Within PET-OMat-S (machine-learned potential), mawbyite (H2PbFe2As2O10) (-3% (100) biaxial strain) is found to have an energy relative to the unstrained cell of 12.29 meV/atom and a mean in-plane stress, positive in tension of -5.728 GPa.
Within PET-OMAD-S (machine-learned potential), InGaO3 (R-3) (+3.38% shear strain between [1-100] and [11-20]) is found to have an energy relative to the unstrained cell of 3.271 meV/atom and a shear stress of 2.763 GPa.
Within PET-MAD-S 1.6 (machine-learned potential), SnGe (I-4m2) (+2.4% (001) biaxial strain) is found to have an energy relative to the unstrained cell of 7.500 meV/atom and a mean in-plane stress, positive in tension of 1.719 GPa.
Sn2HgSeTe2 (P-3m1) (-1% (0001) biaxial strain) was studied in PET-MAD-S 1.6 (machine-learned potential), where its energy relative to the unstrained cell equals 1.196 meV/atom and its mean in-plane stress, positive in tension equals -0.662 GPa.
Within DFT-PBE, PdNi3Si4 (Pm) (+1% (100) biaxial strain) (remark: doubtful) is found to have an energy relative to the unstrained cell of 1.243 meV/atom.
KAg3Se2 (C2/m) (-1.5% (010) biaxial strain) was studied in PET-OMAD-S (machine-learned potential), where its energy relative to the unstrained cell equals 2.033 meV/atom and its mean in-plane stress, positive in tension equals -0.953 GPa.
Within MACE-MPA-0 (machine-learned potential), 4H-SiC (P63mc) (+2% uniaxial strain along [11-20], other dimensions held) is found to have an energy relative to the unstrained cell of 5.896 meV/atom and a uniaxial stress, positive in tension of 8.860 GPa.
Hf2ZrS6 (R-3) (-1% (0001) biaxial strain) was studied in vdW-DF-cx, where its energy relative to the unstrained cell equals 2.379 meV/atom and its mean in-plane stress, positive in tension equals -1.801 GPa.
Au3Cu3Sn2 (Amm2) (+3% strain applied along the [100] axis) was studied in PET-OMat-S (machine-learned potential), where its energy relative to the unstrained cell equals 1.766 meV/atom and its uniaxial stress, positive in tension equals 1.093 GPa.
Zr2GeSiO8 (I-4) (+3% (110) biaxial strain) was studied in PET-OMat-S (machine-learned potential), where its energy relative to the unstrained cell equals 19.31 meV/atom and its mean in-plane stress, positive in tension equals 9.404 GPa.
Ta7Fe6 (R-3m) (+1.6% biaxial strain in the (0001) plane) was studied in EAM (force field), where its energy relative to the unstrained cell equals 7.319 meV/atom and its mean in-plane stress, positive in tension equals 4.968 GPa.
SiO2 (C2) (-1% (001) biaxial strain) was studied in DFT-PBE, where its energy relative to the unstrained cell equals 1.450 meV/atom and its mean in-plane stress, positive in tension equals -1.146 GPa.
K4SnS4 (P-43m) ((001) in-plane biaxial strain of +1.5%, no out-of-plane cell relaxation) was studied in PET-MAD-S 1.6 (machine-learned potential), where its energy relative to the unstrained cell equals 2.079 meV/atom and its mean in-plane stress, positive in tension equals 0.686 GPa.
Within DFT (LDA), TlSe-type TlInTe2 (I4/mcm) (+2% biaxial strain in the (110) plane) is found to have an energy relative to the unstrained cell of 4.465 meV/atom and a mean in-plane stress, positive in tension of 1.178 GPa.
Within optB88-vdW, GeSiO4 (I-4) (-1% (001) biaxial strain) (remark: doubtful: it includes the strain energy of another functional's geometry) is found to have an energy relative to the unstrained cell of -0.376 meV/atom.
trigonal K2GeF6 (+0.5% strain applied along the [0001] axis) was studied in DFT-r2SCAN, where its energy relative to the unstrained cell equals -0.045 meV/atom and its uniaxial stress, positive in tension equals 0.253 GPa.
Within GFN1-xTB (tight binding), Ga7AlP8 (P3m1) (-3% biaxial strain in the (0001) plane, other dimensions held) is found to have an energy relative to the unstrained cell of 23.12 meV/atom and a mean in-plane stress, positive in tension of -5.935 GPa.
Within GFN1-xTB (tight binding), Sn4SiGe3 (P3m1) (-1.5% (0001) biaxial strain) is found to have an energy relative to the unstrained cell of 3.846 meV/atom and a mean in-plane stress, positive in tension of -1.450 GPa.
HgSnCO (R3m) (shear strain of +1.8% between the [1-100] and [0001] directions) was studied in DFT-r2SCAN, where its energy relative to the unstrained cell equals 0.663 meV/atom and its shear stress equals 0.698 GPa.
CdGeP2 (R3m) (-1.5% (0001) biaxial strain) was studied in PET-OMat-S (machine-learned potential), where its energy relative to the unstrained cell equals 4.034 meV/atom and its mean in-plane stress, positive in tension equals -1.774 GPa.
MgZn2O3 (I-4m2) (+0.5% (100) biaxial strain) was studied in PET-MAD-S 1.6 (machine-learned potential), where its energy relative to the unstrained cell equals 0.387 meV/atom and its mean in-plane stress, positive in tension equals 1.104 GPa.
cubic BaTiO3 (Pm-3m) (-0.75% biaxial strain in the (110) plane) was studied in DFT-PBEsol, where its energy relative to the unstrained cell equals 1.881 meV/atom and its mean in-plane stress, positive in tension equals -2.951 GPa.
Within optB88-vdW, a nanosheet of HfSiTe (isotropic in-plane strain of +1%) is found to have an energy relative to the unstrained cell of 2.600 meV/atom and a mean in-plane stress, positive in tension of 1.906 N/m.
Within DFT-PBE, MgZnW2O8 (P2) (-2% (001) biaxial strain) is found to have an energy relative to the unstrained cell of 7.223 meV/atom and a mean in-plane stress, positive in tension of -5.009 GPa.
Within MACE-MPA-0 (machine-learned potential), AuCuAl4 (I422) (+2% [001] uniaxial strain, lateral dimensions fixed) is found to have an energy relative to the unstrained cell of 3.560 meV/atom and a uniaxial stress, positive in tension of 3.337 GPa.
Within GFN1-xTB (tight binding), delta′-Ti2N (I41/amd) (+3% biaxial strain in the (001) plane) is found to have an energy relative to the unstrained cell of 11.73 meV/atom and a mean in-plane stress, positive in tension of 4.736 GPa.
Within MEAM (force field), rocksalt NbC (-0.8% (001) biaxial strain) is found to have an energy relative to the unstrained cell of 2.849 meV/atom and a mean in-plane stress, positive in tension of -4.894 GPa.
Within DFT-r2SCAN, NiAg (R-3m) ((11-20) in-plane biaxial strain of +3%, no out-of-plane cell relaxation) (remark: doubtful: it includes the strain energy of another functional's geometry) is found to have an energy relative to the unstrained cell of 44.84 meV/atom.
W2MoSi4Ge2 (C2) (-3.6% (001) biaxial strain) was studied in DFT (LDA), where its energy relative to the unstrained cell equals 51.53 meV/atom and its mean in-plane stress, positive in tension equals -18.09 GPa.
Within PET-OMAD-S (machine-learned potential), In2VPO8 (Amm2) (+3.6% (001) biaxial strain) is found to have an energy relative to the unstrained cell of 19.06 meV/atom and a mean in-plane stress, positive in tension of 6.247 GPa.
Within Stillinger-Weber (force field), Cd3Hg3S5Se (P3m1) (-1% (0001) biaxial strain) is found to have an energy relative to the unstrained cell of 1.943 meV/atom and a mean in-plane stress, positive in tension of -1.244 GPa.
Within GFN1-xTB (tight binding), Ga4AlP5 (Imm2) (-1.2% (001) biaxial strain) is found to have an energy relative to the unstrained cell of 2.202 meV/atom and a mean in-plane stress, positive in tension of -1.340 GPa.